{"formula": "AlVSc2O6", "sg": "R3, no. 146", "case": "Mn-for-vanadium substitution, 1 out of 4", "xc": "r2SCAN", "substitution energy E_sub [eV]": 1.74}
{"formula": "EuH2C2O6", "sg": "Amm2, no. 38", "case": "Si-for-C substitution (site 1 of 3), 1 out of 8", "xc": "GAM", "remark": "doubtful: it includes the strain energy of another functional's geometry", "substitution energy E_sub [eV]": -0.65}
{"formula": "TiZrHf2N4", "sg": "P4/mmm, no. 123", "case": "O-for-N substitution (next to 4 Hf and 2 Zr), 1 out of 16", "xc": "HSE06", "substitution energy E_sub [eV]": -0.91}
{"formula": "SnSi4CGe4", "sg": "I-4m2, no. 119", "case": "P-for-C substitution, 1 out of 5", "xc": "SOGGA", "remark": "doubtful: it includes the strain energy of another functional's geometry", "substitution energy E_sub [eV]": -3.25}